compound, theory, remark, tantalum-chlorine distance in the activated complex (bond being broken) [Å], magnitude of the imaginary frequency at the transition state in the rigid-slab approximation [1/cm], net Bader charge of the adsorbate at the transition state [e], zero-point energy contribution to the forward activation barrier [eV]
TaNCl₃* + HCl* formation from Ta(HCl)NCl₃* on the (101̄1) plane of ε-TaN with a terminating N layer, rev-vdW-DF2, a reactant or product has no intact minimum, 3.38, 36, -1.21, 0.00